Q: What does DFT-LDA give for a (100)-oriented BaAu2GaGe surface (P4/nmm, no. 129) (9.2 Å film)?
A: The near-Fermi-level density of states (DOS, window half-width ≈ 0.2 eV) is 0.555 states/eV per atom.